Calculated properties

Q: What does r2SCAN+rVV10 give for IrHBr4 in C2/c?
A: The E_form is -0.3 eV/atom.

Q: What does r²SCAN give for RhCaSrP in Amm2?
A: The Ca quadrupolar coupling constant CQ (absolute value) is 1.63 MHz, the highest Ca NQR frequency is 0.342 MHz, the electric field gradient Vzz at Rh is -21.4 ×10²¹ V/m², the quadrupole asymmetry parameter for rhodium is 0.05, the electric field gradient Vzz at P is 1.80 ×10²¹ V/m² and the quadrupole asymmetry parameter for phosphorus is 0.29.

Task: estimate the r²SCAN result for La6NiAu2N in P21/c.
Answer: NN La–N separation 2.58 angstrom, NN La–Ni separation 2.81 angstrom and NN La–Au separation 3.10 angstrom

Task: estimate the r2SCAN+rVV10 result for SrSn4Se6 in P1.
Answer: incompressibility 24 GPa

Q: What does r²SCAN give for PdNbZr in P4/nmm?
A: The abs. cross section per particle volume (small sphere in water, 400–700 nm) is 13 μm²/μm³ and the abs. cross section per particle volume (small sphere in water, 700–1350 nm) is 4.6 μm²/μm³.

Task: estimate the r²SCAN result for Sn2InAgBa in I-4m2.
Answer: electric field gradient Vzz at Ba 2.93 ×10²¹ V/m², quadrupole asymmetry parameter for barium 0.00, Ba quadrupolar coupling constant CQ (absolute value) 16.7 MHz, highest Ba NQR frequency 8.35 MHz, electric field gradient Vzz at Ag -3.69 ×10²¹ V/m² and quadrupole asymmetry parameter for silver 0.00

Task: estimate the r²SCAN result for Ti4Cu2In5 in P2/m.
Answer: first-neighbor distance r(Cu–Cu) 2.49 angstrom, NN Ti–Cu separation 2.60 angstrom, NN Cu–In separation 2.73 angstrom and first-neighbor distance r(In–In) 2.94 angstrom

Task: estimate the r²SCAN result for ZnLa2Ge2 in C2/m.
Answer: atomic volume 25 Å³/atom